crystal	case	method	remark	result
Cu2O(100) with 5.6 bridging OH per nm² (a model of copper's native oxide)	reaction C6H11* + H2 → C6H12 + H* at a full inhibitor layer of 3-hexyne (bound by hexyne + H* → C6H11*; 2.8 per nm²), 1.43 nm² cell	rev-vdW-DF2//r²SCAN+rVV10	r2SCAN+rVV10 missed its lab check on layers' densities and losses; the gaseous product is hardly bound there	reaction energy from the separated reactants to the adsorbed products 0.92 eV
amorphous Si$_{3}$N$_{4}$ surface with 4.3 NH$_{2}$ nm⁻² and 4.3 NH nm⁻²	reaction [C4H8O]* + Ru(dmbd)(CO)3 → [C4H8O]Ru(dmbd)(CO)2* + CO (Ru(dmbd)(CO)3 = tricarbonyl(2,3-dimethylbutadiene)ruthenium) at a full inhibitor layer of butanal (bound by butanal → C4H8O*; 0.9 per nm²), 1.16 nm² cell	rev-vdW-DF2//r²SCAN+rVV10	not checked against measurements; a spectator ligand has slipped on or left its metal; its edge-sharing tetrahedra may be unusually reactive; one patch of a glass that a learned potential made; the slab has a lower form	reaction energy from the separated reactants to the adsorbed products 1.83 eV; overall reaction energy, separated reactants to separated products 2.02 eV
a-Si$_{2}$N$_{2}$O (NH$_{2}$: 1.7 nm⁻², OH: 3.4 nm⁻², NH: 3.4 nm⁻²)	reaction N-H* + Hf(NEtMe)4 → N-Hf(NEtMe)3* + HNEtMe (Hf(NEtMe)4 = tetrakis(ethylmethylamido)hafnium), 1.18 nm² cell	optB88-vdW//r²SCAN+rVV10	not checked against measurements; its edge-sharing tetrahedra may be unusually reactive; one patch of a glass that a learned potential made; the gaseous product is hardly bound there; the slab has a lower form	reaction energy from the separated reactants to the adsorbed products -1.23 eV
clean (100)-oriented TiN surface	reaction HfCl4 → HfCl3* + Cl*, 1.16 nm² cell	r²SCAN+rVV10	not checked against measurements	reaction energy from the separated reactants to the adsorbed products -2.14 eV